Simulation summary

Calculations on Ge2PdPtSi2V6 [#6] with SCAN yield a N(E) within ~0.4 eV of E_F of 0.674 states/eV per atom.
With LDA, we obtain for a neutral Sn antisite on the As site in As4CdSn2Zn [#82] (40 atoms per supercell, pure elements as reference) (remark: doubtful: it includes the strain energy of another functional's geometry) an energy of formation of 0.8 eV.
Calculations on Pb substituting for Zr in Hf2ZrNbN4 [R-3m] (1 in 4) with r²SCAN+SOC yield a N(E) within ~0.4 eV of E_F of 0.326 states/eV per atom.
With PBEsol+SOC, we obtain for Pt at the Mo position (12-fold site) in B2Mo3 [#127] (1 in every 18 substituted) a N(E) within ~0.4 eV of E_F of 0.509 states/eV per atom.
With BLYP+D3, we obtain for Pb at the Si position in Au3RbSi [#146] (1 in every 7 substituted) (remark: doubtful: it includes the strain energy of another functional's geometry) a substitution energy E_sub of 1.5 eV.
With PBEsol, we obtain for Ga2MgNi2Y [#164] a K_0 of 101 GPa.
Calculations on the NNi6Zn2(111) surface [#225] (8.3 Å thick film) with PET-OMat-S (machine-learned potential) yield an E_surf of 1.7 J m-2.
With PET-MAD-S 1.6 (machine-learned potential), we obtain for a neutral H interstitial in Hf2V2C3N [Pmmm] (32-atom cell, from the pure elements) an energy of formation of 1.5 eV.
Calculations on the (100) surface of MgMnPd6 [I4mm] (3.9 Å film) with HSE06 yield a net magnetic moment μ of 0.6 μB per atom.
With SevenNet-l3i5 (machine-learned potential), we obtain for Sc at the Zr position in ordered Zr0.5Ti0.5Te2 [#10] (1 in every 4 substituted) (remark: doubtful: it includes the strain energy of another functional's geometry) a substitution energy E_sub of -0.4 eV.
With HSEsol, we obtain for the AlCNSi(11-20) surface [#156] (7.7 Å thick film) (remark: doubtful: it includes the strain energy of another functional's geometry) an E_surf of 2.8 J m-2.
Calculations on the Ga3PdSc4(110) surface [#123] (4.7 Å thick film) with PBEsol yield a N(E) within ~0.2 eV of E_F of 1.136 states/eV per atom.